MgZn₄Ga₄ (space group I4/mmm) was studied in r2SCAN, where its mean interband ε2 from 800 to 2500 nm equals 76.
HfZr₃Sn₂C₂ (space group P3m1) was studied in r2SCAN, where its mean interband ε2 from 800 to 2500 nm equals 22.
Y₃Ni₄B₄N₃ (space group I4/mmm) was studied in r2SCAN, where its mean interband ε2 from 800 to 2500 nm equals 13.
PtGe (space group C2/m) was studied in r2SCAN, where its mean interband ε2 from 800 to 2500 nm equals 26.
Within r2SCAN, CaPdGe₃ (space group P2/m) is found to have a mean interband ε2 from 800 to 2500 nm of 25.
Y₄SnPSe₂ (space group P2/m) was studied in r2SCAN+rVV10, where its mean interband ε2 from 800 to 2500 nm equals 6.0.
Cu₂Ag₇ (space group I4/mmm) was studied in r2SCAN, where its mean interband ε2 from 800 to 2500 nm equals 3.3.
Within r2SCAN, SrP₂ (space group P2₁/m) is found to have a mean interband ε2 from 800 to 2500 nm of 12.